Crystal  Symmetry  Case  Method  Result
Al<sub>5</sub>N<sub>4</sub>As  Cm  -  r2SCAN+SOC  average DOS within approximately ±0.4 eV of the Fermi level 0.093 states/eV per atom
perovskite SrIrO3  Pnma  -  r2SCAN+SOC  average DOS within approximately ±0.4 eV of the Fermi level 0.508 states/eV per atom
Hf<sub>2</sub>W<sub>2</sub>C<sub>3</sub>Si  P6<sub>3</sub>/mmc  niobium dopant on a tungsten site, doped with 25% niobium  DFT-LDA  average DOS within approximately ±0.4 eV of the Fermi level 0.346 states/eV per atom
ordered Hf<sub>0.25</sub>Zr<sub>0.25</sub>Ti<sub>0.5</sub>N  P4/mmm  germanium dopant on a titanium site, sublattice concentration 1/8  MS2  average DOS within approximately ±0.4 eV of the Fermi level 0.394 states/eV per atom
TaW<sub>2</sub>S<sub>4</sub>Se<sub>2</sub>  Cm  neutral sulfur vacancy (site 2 of 4), simulation box of 27 atoms  r2SCAN+D3(BJ)  average DOS within approximately ±0.4 eV of the Fermi level 0.310 states/eV per atom
Bi<sub>3</sub>TeSe<sub>3</sub>  P2<sub>1</sub>/m  -  SCAN+rVV10  average DOS within approximately ±0.4 eV of the Fermi level 0.325 states/eV per atom
MnAl<sub>2</sub>Si  P6<sub>3</sub>/mmc  zinc dopant on an aluminum site, sublattice concentration 1/16  DFT-LDA  average DOS within approximately ±0.4 eV of the Fermi level 0.491 states/eV per atom
Ta<sub>3</sub>Ru<sub>2</sub>Al  P4/mmm  neutral aluminum vacancy, simulation box of 24 atoms  HSE06 hybrid DFT  average DOS within approximately ±0.4 eV of the Fermi level 0.412 states/eV per atom
BaRh<sub>4</sub>Si<sub>4</sub>  I4/m  germanium dopant on a silicon site, sublattice concentration 1/12  HSE12  average DOS within approximately ±0.4 eV of the Fermi level 0.257 states/eV per atom
Ba<sub>5</sub>Ca  Amm2  neutral antisite barium on the calcium sublattice, simulation box of 36 atoms  optB88-vdW  average DOS within approximately ±0.4 eV of the Fermi level 1.567 states/eV per atom
TiAlN<sub>2</sub>  I-42d  neutral aluminum vacancy, simulation box of 32 atoms  r2SCAN meta-GGA  average DOS within approximately ±0.4 eV of the Fermi level 0.424 states/eV per atom
Ta2AlC MAX phase  P63/mmc  -  HSE12  average DOS within approximately ±0.4 eV of the Fermi level 0.235 states/eV per atom
ordered ZrTe<sub>2.5</sub>S<sub>0.5</sub>  Pm  -  rev-vdW-DF2  average DOS within approximately ±0.4 eV of the Fermi level 0.256 states/eV per atom; mixing energy relative to ZrS<sub>3</sub> and ZrTe<sub>3</sub> in the P21/m structure 27.43 meV atom⁻¹
Hf<sub>3</sub>Ti<sub>7</sub>Ga<sub>3</sub>Sb<sub>3</sub>  P-62m  neutral native antimony interstitial, simulation box of 32 atoms  r2SCAN+SOC  average DOS within approximately ±0.4 eV of the Fermi level 0.629 states/eV per atom
La<sub>2</sub>Cu<sub>2</sub>O<sub>5</sub>  Pbam  -  HSE12s  average DOS within approximately ±0.4 eV of the Fermi level 0.192 states/eV per atom
Mn2Fe2PdNi5  Pmmm  -  r2SCAN meta-GGA  average DOS within approximately ±0.4 eV of the Fermi level 0.713 states/eV per atom; spin polarization near E<sub>F</sub> -44.14 %; Voigt–Reuss–Hill shear modulus 71.44 GPa; VRH-averaged elastic modulus E 188.5 GPa; highest zone-center phonon frequency of the computed cell 283.1 cm-1; largest local magnetic moment (spin contribution) 3.688 Bohr magnetons